DFT results

Formula, System, Method, Remark, Lower limit of log10 of the uptake rate on Cu(111) over that on HfO2 (150 °C), Lower limit of log10 of the uptake rate on Cu(111) over that on HfO2 (250 °C), Lower limit of log10 of the uptake rate on Cu(111) over that on HfO2 (350 °C), Upper limit of log10 of the uptake rate on Cu(111) over that on HfO2 (150 °C), Upper limit of log10 of the uptake rate on Cu(111) over that on HfO2 (250 °C), Upper limit of log10 of the uptake rate on Cu(111) over that on HfO2 (350 °C)
bare Cu(111) versus amorphous HfO2 with 6.7 OH per nm², "initial uptake of dichlorobis(cyclopentadienyl)hafnium after the inhibitor bis(dimethylamino)dimethylsilane (100 Pa; a layer with a one-molecule gap in each cell wherever it stays), precursor at 10 Pa", transition-state theory on r²SCAN+rVV10 (no better than guessing on published processes), "this method missed its lab check on sticking probabilities; first steps on ideal surfaces, not a film's selectivity; one patch of a glass that a learned potential made; the limits are for a further step that takes 1 s or no time; this approach missed its lab check on selectivity; uptake on Cu(111) may be too high; uptake on HfO2 is rough", -3.1, 0.4, 0.2, 6.1, 5.7, 5.3